| compound | symmetry | system | functional | remark | result |
|---|---|---|---|---|---|
| alpha-cristobalite GeO2 | P41212 | (001) surface, 10.8 Å film | r2SCAN | - | average nearest-neighbor distance 1.722 angstrom; geometric slab thickness excluding atomic radii 9.979 angstrom; separation of the closest pair of atoms 1.629 angstrom |
| MnFe<sub>5</sub>Co<sub>2</sub> | Cmm2, no. 35 | (0 1 0) slab, 7.9 Å film | PBEsol | doubtful | average nearest-neighbor distance 2.372 angstrom; geometric slab thickness excluding atomic radii 5.994 angstrom; separation of the closest pair of atoms 2.263 angstrom |
| CaYPt<sub>4</sub>In<sub>2</sub> | P-6m2, no. 187 | (11-20) slab, 9.1 Å film | r2SCAN | - | average nearest-neighbor distance 2.762 angstrom; geometric slab thickness excluding atomic radii 7.060 angstrom; separation of the closest pair of atoms 2.698 angstrom |
| Fe<sub>2</sub>Pt<sub>3</sub> | Fdd2, no. 43 | (1 0 0) slab, 4.6 Å film | r2SCAN | - | average nearest-neighbor distance 2.557 angstrom; geometric slab thickness excluding atomic radii 2.779 angstrom; separation of the closest pair of atoms 2.546 angstrom |
| Zr<sub>4</sub>ZnInC<sub>2</sub> | P-6m2, no. 187 | (11-20) slab, 5.0 Å film | r2SCAN | - | average nearest-neighbor distance 2.343 angstrom; geometric slab thickness excluding atomic radii 3.228 angstrom; separation of the closest pair of atoms 2.148 angstrom |
| Tl2RuCl2Br4(110) slab | #12 | 17.0 Å film | r2SCAN | - | average nearest-neighbor distance 2.621 angstrom; geometric slab thickness excluding atomic radii 14.73 angstrom; separation of the closest pair of atoms 2.291 angstrom |
| Sc<sub>6</sub>RhAs<sub>2</sub> | P-62m, no. 189 | (10-10) slab, 12.7 Å film | r2SCAN | - | average nearest-neighbor distance 2.726 angstrom; geometric slab thickness excluding atomic radii 11.12 angstrom; separation of the closest pair of atoms 2.571 angstrom |
| HfMn2P2 | - | (100) film, about 8 Å thick (on the ordered crystal's own axes), with Cr for the outermost Mn | PBEsol | - | average nearest-neighbor distance 2.322 angstrom; vertical height h between the lowest and highest atoms 5.902 angstrom; distance from a substituted site to the nearest host atom in the film 2.243 angstrom |
| HfSnS<sub>4</sub> | Pmc2<sub>1</sub>, no. 26 | freestanding sheet, 2 layers | HSE06+D3 | - | average nearest-neighbor distance 2.534 angstrom; vertical height h between the lowest and highest atoms 9.048 angstrom; mean interlayer d-spacing 6.150 angstrom |
| ordered Mg<sub>0.2</sub>Zn<sub>0.8</sub>S<sub>0.8</sub>Se<sub>0.2</sub> | Imm2, no. 44 | (1 0 0) slab, 5.8 Å film | HSE06 | - | average nearest-neighbor distance 2.324 angstrom; geometric slab thickness excluding atomic radii 4.307 angstrom; separation of the closest pair of atoms 2.275 angstrom |
| BaAg<sub>2</sub>GeS<sub>4</sub> | I222, no. 23 | (0 0 1) slab, 15.9 Å film | HSE06 | - | average nearest-neighbor distance 2.425 angstrom; geometric slab thickness excluding atomic radii 14.86 angstrom; separation of the closest pair of atoms 2.214 angstrom |
| CaGa<sub>2</sub>Al | Pnma, no. 62 | (0 0 1) slab, 16.7 Å film | r2SCAN | - | average nearest-neighbor distance 2.675 angstrom; geometric slab thickness excluding atomic radii 15.00 angstrom; separation of the closest pair of atoms 2.470 angstrom |
| TiTaNbRh | P4mm | (110) surface, 6.7 Å film | r2SCAN | - | average nearest-neighbor distance 2.682 angstrom; geometric slab thickness excluding atomic radii 4.707 angstrom; separation of the closest pair of atoms 2.589 angstrom |
| ordered YP<sub>0.8</sub>Sb<sub>0.2</sub> | R-3m, no. 166 | (11-20) slab, 4.0 Å film | r2SCAN | - | average nearest-neighbor distance 2.684 angstrom; geometric slab thickness excluding atomic radii 2.937 angstrom; separation of the closest pair of atoms 2.647 angstrom |
| ScNiP | Pnma, no. 62 | (1 0 0) slab, 12.5 Å film | r2SCAN | - | average nearest-neighbor distance 2.379 angstrom; geometric slab thickness excluding atomic radii 12.10 angstrom; separation of the closest pair of atoms 2.184 angstrom |
| Ti<sub>3</sub>MoCu<sub>2</sub> | P4/mmm, no. 123 | (1 1 0) slab, 4.4 Å film | r2SCAN | - | average nearest-neighbor distance 2.487 angstrom; geometric slab thickness excluding atomic radii 2.258 angstrom; separation of the closest pair of atoms 2.451 angstrom |